We ran DFT-PBEsol on ZnSn₄(001) (Ccce) (9.8 Å film) and found that its work function is 4.22 eV.

When Nb₂WMo(110) (Fm-3m) (6.8 Å film) is calculated with DFT (LDA), the work function is 4.47 eV.

When Rh₂AgZn₃(010) (Cmmm) (19.0 Å film) is calculated with DFT (r2SCAN), the work function is 4.74 eV.

We ran DFT (r2SCAN) on the (100) surface of La4Y4Sc (I4/mmm) (10.6 Å film) and found that its work function is 2.97 eV.

We ran HISS+SOC on HgSnBi₂(110) (Fm-3m) (10.8 Å film) and found that its work function is 4.18 eV.

We ran hybrid DFT (HSE06) on MgLa₂Y(100) (I-4m2) (7.4 Å film) and found that its work function is 2.93 eV.

When LaNiGe₃(100) (I4mm) (8.7 Å film) is calculated with hybrid DFT (HSE06), the work function is 3.72 eV.

We ran DFT-PBEsol on the (100) surface of Pu2Pd2In (P4/mbm) (3.7 Å film) (remark: not the ground state) and found that its work function is 3.05 eV.

When a (11-20) film of In2AuCoSb2 (about 9 Å thick (on the ordered crystal's own axes), with Sn for the outermost In) is calculated with hybrid DFT (HSE06), the work function is 4.65 eV.

When the (001) surface of Al4Si (I4/m) (14.1 Å film) is calculated with DFT (LDA), the work function is 4.38 eV.

We ran DFT (r2SCAN) on Pt₂Pd₇(10-10) (P-62m) (19.7 Å film) and found that its work function is 5.43 eV.

We ran DFT (r2SCAN) on a thin (001)-oriented layer of LaIr₄Ge₆ (about 9 Å thick (on the ordered crystal's own axes), with Pb for the outermost Ge) and found that its work function is 4.15 eV.

When the (101) surface of Mg4Pd5Bi (P4/mmm) (9.5 Å film) is calculated with DFT-PBEsol, the work function is 3.85 eV.

When TaCo₅(100) (Cmmm) (5.3 Å film) is calculated with hybrid DFT (HSE06), the work function is 4.22 eV.

We ran DFT (r2SCAN) on Au₃AgZn₄(11-20) (R-3m) (6.6 Å film) and found that its work function is 4.67 eV.

We ran hybrid DFT (HSE06) on Hf₄AuSnN₂(11-20) (P-6m2) (6.5 Å film) and found that its work function is 3.68 eV.

When TiCo(001) (Cmcm) (7.9 Å film) is calculated with DFT (LDA), the work function is 4.37 eV.

When the (100) surface of MoCoP (Pnma) (5.7 Å film) is calculated with DFT (r2SCAN), the work function is 4.95 eV.

We ran DFT-PBEsol on Ba₂PtCu(11-20) (R3m) (6.7 Å film) and found that its work function is 2.60 eV.

We ran DFT (r2SCAN) on a (101) film of AuCu8 (about 10 Å thick ({311} on the underlying cubic axes), with Mn for the outermost Cu) and found that its work function is 3.68 eV.

We ran hybrid DFT (HSE06) on PtPb₂(100) (I4/mcm) (13.9 Å film) and found that its work function is 3.62 eV.

When Nb₂WMo₃(010) (Cmmm) (6.7 Å film) is calculated with DFT-PBEsol, the work function is 4.77 eV.

We ran hybrid DFT (HSE06) on the (110) surface of Co3Pt5 (P4/mmm) (5.7 Å film) and found that its work function is 5.07 eV.

When a thin (101)-oriented layer of WSi (about 11 Å thick, with C for the outermost Si) is calculated with DFT (r2SCAN), the work function is 4.93 eV.